Task: estimate the SOGGA result for aluminum replacing germanium (site 1 of 3) in Ge$_4$La$_2$Ni$_3$Pt (space group C222) (sublattice concentration 1/12) (remark: doubtful: it includes the strain energy of another functional's geometry).
Answer: substitution energy 0.32 eV

Q: What does HSE06 give for Ga substituting for Si (site 1 of 2) in keatite (SiO2) (space group P43212) (1 in 12) (remark: doubtful: it includes the strain energy of another functional's geometry)?
A: The substitution energy is 6.67 eV.

Task: estimate the HSE06 result for As substituting for Si (site 1 of 2) in SrCaAuSi3 (space group Fmmm) (1 in 12).
Answer: substitution energy -0.19 eV

Task: estimate the r²SCAN result for germanium replacing silicon (next to 4 Ni, 2 Rh and 4 Si) in NiRhSi$_2$ (space group P4mm) (sublattice concentration 1/16).
Answer: substitution energy 0.61 eV

Q: What does r2SCAN+D3(BJ) give for C substituting for O (site 1 of 2) in ZnTa2O6 (space group P42/mnm) (1 in 24)?
A: The substitution energy is 8.49 eV.

Q: What does LDA give for Bi substituting for Cu in stannite Cu2CdSnS4 (space group I-42m) (1 in 8) (remark: doubtful: it includes the strain energy of another functional's geometry)?
A: The substitution energy is 2.58 eV.

Q: What does HSE06 give for niobium replacing titanium (site 1 of 2) in RhTi$_3$ (space group Cmcm) (sublattice concentration 1/24) (remark: doubtful: it includes the strain energy of another functional's geometry)?
A: The substitution energy is 0.19 eV.

Q: What does r2SCAN+D3(BJ) give for aluminum replacing cadmium in Br$_6$Cd$_2$Sn (space group C2/m) (sublattice concentration 1/8) (remark: doubtful: a missing or small moment may come from starting with too little spin, or none)?
A: The substitution energy is 1.32 eV.

Task: estimate the r²SCAN result for Al substituting for Ga (site 3 of 3) in Mg2AgGa8 (space group Cmmm) (1 in 24).
Answer: substitution energy 0.04 eV

Q: What does r²SCAN give for thallium replacing aluminum (site 2 of 2) in ordered Sc$_3$In$_{0.25}$Al$_{0.75}$ (space group P4/mmm) (sublattice concentration 1/6)?
A: The substitution energy is 0.12 eV.

Q: What does r²SCAN give for chlorine replacing oxygen in infinite-layer LaNiO$_2$ (sublattice concentration 1/16) (remark: doubtful)?
A: The substitution energy is 3.42 eV.

Q: What does r2SCAN+rVV10 give for arsenic replacing silicon in Mg$_2$O$_4$Si (space group Fd$\bar{3}$m) (sublattice concentration 1/8)?
A: The substitution energy is 6.59 eV.

Q: What does r2SCAN+rVV10 give for niobium replacing silicon in wurtzite-derived BeN$_2$Si (sublattice concentration 1/8) (remark: doubtful: it includes the strain energy of another functional's geometry)?
A: The substitution energy is 3.56 eV.

Q: What does rev-vdW-DF2 give for Zr substituting for Mo (next to 3 Se and 3 Te) in Mo2Se3Te (space group P3m1) (1 in 8)?
A: The substitution energy is -0.61 eV.

Q: What does r²SCAN give for Sb substituting for Te in Pd7SnP2Te2 (space group I4/mmm) (1 in 4)?
A: The substitution energy is 0.20 eV.

Task: estimate the r2SCAN+rVV10 result for Bi substituting for Mg in Mg2AgInS4 (space group I-42m) (1 in 10).
Answer: substitution energy 4.68 eV

Task: estimate the optB88-vdW result for arsenic replacing antimony in Hf$_3$Sb (space group P1) (sublattice concentration 1/8) (remark: doubtful: it includes the strain energy of another functional's geometry).
Answer: substitution energy -1.18 eV

Q: What does PET-OMAD-S (machine-learned potential) give for gallium replacing germanium in Cd$_2$Ge$_2$Sr (space group I4/mmm) (sublattice concentration 1/10)?
A: The substitution energy is -0.23 eV.

Q: What does PBEsol give for In substituting for Ag in Ba3Pd7Ag2 (space group C2/m) (1 in 6)?
A: The substitution energy is -0.74 eV.

Q: What does r2SCAN+rVV10 give for lead replacing aluminum in Al$_2$LaY (space group Fm$\bar{3}$m) (sublattice concentration 1/16) (remark: doubtful)?
A: The substitution energy is -0.21 eV.

Task: estimate the r2SCAN+rVV10 result for aluminum replacing boron in BCuO$_2$ (space group I$\bar{4}$2d) (sublattice concentration 1/10).
Answer: substitution energy -1.80 eV

Task: estimate the MACE-MPA-0 (machine-learned potential) result for Al substituting for Zn (4-fold site) in LaZn3N3 (space group P63/mmc) (1 in 18).
Answer: substitution energy -1.68 eV

Q: What does PBEsol give for Nb substituting for Ta in MgTaRh2 (space group P4/mmm) (1 in 8)?
A: The substitution energy is -0.03 eV.

Task: estimate the PET-OMat-S (machine-learned potential) result for arsenic replacing phosphorus in P$_2$Rh$_2$Sr (space group I4/mmm) (sublattice concentration 1/10).
Answer: substitution energy 0.38 eV

Task: estimate the optB88-vdW result for titanium replacing scandium in Al$_8$CoSc$_2$ (space group P4/mmm) (sublattice concentration 1/8) (remark: doubtful: it includes the strain energy of another functional's geometry).
Answer: substitution energy 0.49 eV

Q: What does PBEsol give for lutetium replacing lanthanum (next to 3 As, 2 Bi and 1 Te) in As$_3$BiLa$_6$Te$_2$ (space group P$\bar{1}$) (sublattice concentration 1/18)?
A: The substitution energy is 0.63 eV.

Q: What does PET-OMat-S (machine-learned potential) give for Al substituting for Zn (site 2 of 3) in Ba2Zn4In3Sn (space group P-4m2) (1 in 16)?
A: The substitution energy is -0.03 eV.

Q: What does PET-OMat-S (machine-learned potential) give for iron replacing palladium in A15 PdV$_3$ (space group Pm$\bar{3}$n) (sublattice concentration 1/8)?
A: The substitution energy is -0.36 eV.

Task: estimate the r²SCAN result for Ti substituting for Hf (site 3 of 3) in Hf5N2 (space group P-1) (1 in 20).
Answer: substitution energy 0.10 eV

Q: What does HSE06 give for oxygen replacing carbon in CGe$_2$Si$_5$ (space group Amm2) (sublattice concentration 1/4)?
A: The substitution energy is -2.32 eV.

Task: estimate the PET-OMat-S (machine-learned potential) result for copper replacing germanium in Ge$_2$W (space group I4/mmm) (sublattice concentration 1/18).
Answer: substitution energy 0.83 eV

Q: What does PET-OMAD-S (machine-learned potential) give for Hg substituting for Ag (site 2 of 2) in MgAg2SnSe4 (space group I-4) (1 in 8)?
A: The substitution energy is 0.14 eV.